DFT results

gas-phase reaction Hf(NMe2)3(O2CH) → Hf(NMe2)3 + O2CH by a collision-limit estimate on ωB97M(2)//PBE0-D3(BJ) (remark: not checked against measurements; the functionals disagree widely) → upper-bound log10 k(p→∞) at 200 °C, with k in s⁻¹ -44.3, upper-bound log10 k(p→∞) at 300 °C, with k in s⁻¹ -33.2, upper-bound log10 k(p→∞) at 400 °C, with k in s⁻¹ -25.4
gas-phase reaction Sn(iPr-amd)2 → Sn(iPr-amd) + iPr-amd, iPr-amd: N,N'-diisopropylacetamidinato by a collision-limit estimate on r2SCAN-D4//PBE0-D3(BJ) (remark: not checked against measurements) → upper-bound log10 k(p→∞) at 200 °C, with k in s⁻¹ -8.5, upper-bound log10 k(p→∞) at 300 °C, with k in s⁻¹ -3.1, upper-bound log10 k(p→∞) at 400 °C, with k in s⁻¹ 0.7
gas-phase reaction [HfPh4]2 → 2 HfPh4 by a collision-limit estimate on r2SCAN-D4//PBE0-D3(BJ) (remark: not checked against measurements; at the collision or kT/h limit) → upper-bound log10 k(p→∞) at 200 °C, with k in s⁻¹ 13.0, upper-bound log10 k(p→∞) at 300 °C, with k in s⁻¹ 13.1
the gas-phase reaction Ga(NH2)2(NMe2) → Ga(NH2)(NMe2) + NH2 by a collision-limit estimate on PBE0-D3(BJ) (remark: not checked against measurements) → upper-bound log10 k(p→∞) at 200 °C, with k in s⁻¹ -21.2, upper-bound log10 k(p→∞) at 300 °C, with k in s⁻¹ -14.3, upper-bound log10 k(p→∞) at 400 °C, with k in s⁻¹ -9.4